Computed values

formula  functional  remark  distance to the nearest Cu atom at the step's foot [Å]  AIM atomic charge at the step's foot [e]  absolute value of the Hirshfeld magnetic moment at the step's foot [μB]
a single Ir adatom at a B step (with a triangular microfacet) of Cu(111)  r2SCAN+rVV10  the adatom is metastable, as it's lower once it enters or rearranges the surface  2.42  -0.53  0.00